DFT results

TPSS predicts that ordered Ta0.4Nb0.6C (#12) (remark: doubtful: it includes the strain energy of another functional's geometry) has a heat of formation of -0.70 eV/atom. r²SCAN gives Cs3CdBr5 (#140) (at the lattice parameters of Cs3ZnBr5) (remark: doubtful) a reciprocal of the direction-averaged inverse hole effective mass of 2.341 m_e. PBEsol gives ordered Pt2Ge0.5Sn0.5 (#187) a heat of formation of -0.28 eV/atom. PBEsol predicts that InH2F (#123) (+0.75% uniaxial deformation along [001]) has an average volume per atom of 15.2 Å^3/atom. HSE03 gives ThTi2O6 (C2/m) (+1% uniaxial strain along [001]) a computed Eg of 4.42 eV. LDA predicts that PdPtCo2O4 (#12) has a unit-cell edge length a of 11.81 angstrom, a b lattice parameter of 2.783 angstrom, a c of 4.814 angstrom, a ρ_calc of 10.24 g cm⁻³, an average distance from each atom to its closest neighbor of 1.892 angstrom and a conventional unit-cell parameter β of 97.82 degrees. PBEsol gives InAl2N3 (#156) (remark: doubtful) a mean clamped-ion dielectric constant of 5.740 and a direction-averaged n(0) of 2.396. PBE gives Mn3Ge (P63/mmc) (+2.4% biaxial strain in the (10-10) plane) a magnetic moment per atom of 1.31 Bohr magnetons per atom. Experimentally, unstrained Mn3Ge (D0_22, I4/mmm) has a saturation moment per atom of 0.23 μB (298 K, composition Mn3.4Ge). PBE gives HfNi2Si2 (#139) an electronic DOS in a window of about ±0.2 eV centered on the Fermi energy of 0.510 states/eV per atom. PET-OMat-S (machine-learned potential) predicts that V2NP (#166) has a lowest zone-centre optic mode frequency (negative when imaginary) of 204.6 cm^-1. PBE gives Co2TiWO8 (Amm2) (remark: not the ground state) a ρ_calc of 5.003 g cm⁻³, an average distance from each atom to its closest neighbor of 1.802 angstrom, a unit-cell edge length a of 6.490 angstrom, a b lattice parameter of 5.765 angstrom, a c of 8.473 angstrom and an average Ti-site bond length (4 nearest neighbors) of 1.832 angstrom. LDA gives MnAl (manganese aluminum) (#123) an average volume per atom of 12.3 Å^3/atom. PBE predicts that an atomically thin sheet of ZnO (zinc oxide) has an electron affinity χ of 3.61 eV. PBEsol gives Ni3Sn4 (#12) ((010) in-plane biaxial strain of +0.8%) a computed Eg of 0.00 eV. In experiments on unstrained Ni3Sn4 (C2/m), the band gap is 0 eV (metallic, no gap). r²SCAN gives AuAlO2 (#166) an average volume per atom of 11.1 Å^3/atom. LAK predicts that ZrSiC2 (R3m) (at 2.5 GPa) has a reciprocal of the direction-averaged inverse hole effective mass of 0.807 m_e. revPBE gives a sheet of MoSSe a computed Eg of 1.70 eV. PBE gives Hg2SeTe (R3m) (-2% uniaxial strain along [0001]) a unit-cell edge length a of 4.597 angstrom, a c of 21.90 angstrom, a ρ_calc of 7.552 g cm⁻³, an average distance from each atom to its closest neighbor of 2.745 angstrom, a shortest Se nearest-neighbour distance of 2.692 angstrom and a distance from selenium to the furthest atom in its first coordination sphere of 2.765 angstrom. GW (G₀W₀@PBE) gives Mo2SSe2Te (#6) (-3% uniaxial deformation along [010]) a computed Eg of 1.05 eV. SevenNet-0 (machine-learned potential) predicts that CaPbHf2O6 (#38) has a modulus of rigidity (Hill average) of 63.01 GPa, an E_Hill of 161.7 GPa, a polycrystalline Poisson's ratio ν (Hill average) of 0.283, a longitudinal acoustic velocity (polycrystalline average) of 4.993 km/s, a vt (polycrystal) of 2.746 km/s and a Debye temperature from elastic wave velocities of 378.9 K. HSE06@PBE predicts that an atomically thin sheet of ZnSn3O4 (remark: doubtful) has an electron affinity χ of 2.55 eV. PBEsol gives AgAl4 (#187) ((11-20) in-plane biaxial strain of -2%) a unit-cell edge length a of 2.858 angstrom, a c of 22.24 angstrom, a ρ_calc of 4.469 g cm⁻³, an average distance from each atom to its closest neighbor of 2.760 angstrom, a shortest Ag nearest-neighbour distance of 2.729 angstrom and a distance from silver to the furthest atom in its first coordination sphere of 2.945 angstrom. MACE-MPA-0 (machine-learned potential) gives coesite (SiO2) (C2/c) a lowest zone-centre optic mode frequency (negative when imaginary) of 76.06 cm^-1. GFN1-xTB (tight binding) predicts that Ga4Al2PAs5 (#8) ((100) in-plane biaxial strain of -1.5%) has a strain-induced change in total energy of 4.220 meV per atom and a mean in-plane normal stress in the tension-positive convention of -2.039 GPa. PBEsol gives TaTi3Zn2Si2 (#63) an average volume per atom of 14.6 Å^3/atom. SCAN gives a sheet of SnGeHf2O6 (+1% biaxial strain in its plane) (remark: doubtful) an ionization energy of 6.19 eV. PBEsol gives CaHgOS (#186) an average volume per atom of 19.4 Å^3/atom. PBE+D3(BJ) predicts that TaNbMo2O11 (#160) has a computed Eg of 2.41 eV. r²SCAN predicts that ZrSiO4 (zirconium silicate) (#150) (remark: doubtful: it includes the strain energy of another functional's geometry) has a heat of formation of -3.18 eV/atom. Experiment gives ZrSiO4 (phase not stated) a formation enthalpy of -2023.8 kJ/mol (298 K). LDA gives Ti2GeO6 (#5) (remark: doubtful) a reciprocal of the direction-averaged inverse hole effective mass of 2.699 m_e. MACE-MPA-0 (machine-learned potential) gives WSn3Se3Te5 (#156) (remark: doubtful: it includes the strain energy of another functional's geometry) a heat of formation of -0.02 eV/atom. PET-OMAD-S+D3(BJ) (machine-learned potential) predicts that WMoS2Se2 (#187) ((0001) in-plane biaxial strain of -3%) (remark: without LO-TO splitting) has a maximum zone-center phonon frequency (no LO-TO splitting) of 473 cm^-1.